DFT results

compound, space group, functional, remark, result
C18H18Br2O10, P-1, r²SCAN+rVV10 shifted to the HSE06 gap, -, refractive index at 589 nm (at 41° from a) 1.51; refractive index at 589 nm (at 56° from b) 1.86; refractive index at 589 nm (at 38° from b) 2.07
orthorhombic SmAlO3, -, r²SCAN, -, elastic constant (C11) 314 GPa; elastic constant (C12) 109 GPa; elastic constant (C13) 115 GPa; elastic constant (C22) 338 GPa; elastic constant (C23) 154 GPa; elastic constant (C33) 408 GPa
BaGaGe (barium gallium germanide), "P6_3/mmc, hexagonal", r²SCAN, -, volume 28 Å³ per atom
SrBi3Fe3TiO12, "R3, rhombohedral", r²SCAN+U, -, energy above hull 17 meV/atom; density 7.49 g/cm³; formation energy with spin-orbit coupling -1.930 eV/atom
Ti-Fe-Pd-Al compound Ti3FePd2Al3, "P-62m, hexagonal", r²SCAN, "metallic, and in good metals electrons carry most of the heat", bulk over shear modulus 2.19; longitudinal sound speed 6.11 km/s; transverse sound speed 3.26 km/s; mean sound speed 3.64 km/s; Debye temperature 439 K; minimum lattice thermal conductivity 1.2 W/(m K)
Na3TmSi2O7, P63, HSE, 4f levels left out, calculated least direct gap 5.79 eV
Sr2SnO4 (strontium tin oxide), "Cmce, orthorhombic", r²SCAN, -, distance to the next valence band 0.00 eV
ScNbO4 (scandium niobium oxide), "C2/m, monoclinic", r²SCAN, -, elastic constant (C46) 0.2 GPa
rock-salt TiC, Fm-3m, r²SCAN, -, colour CIELAB (L*) 74; colour CIELAB (a*) 2; colour CIELAB (b*) -1; colour CIELAB (C*) 2
Am4Ti4O9S4, Cm, r²SCAN, -, calculated band gap 0.0 eV
Ag-Au-In compound Ag3Au2In, "C2/c, monoclinic", r²SCAN, -, reflectance (450 nm) 61 %; reflectance (550 nm) 66 %; reflectance (633 nm) 73 %; reflectance (650 nm) 75 %
Sc-Rh-Sn compound ScRh6Sn4, "P-6m2, hexagonal", r²SCAN, -, mean Bader basin volume (Sc) 13.1 Å³; mean Bader basin volume (Rh) 18.9 Å³; mean Bader basin volume (Sn) 17.2 Å³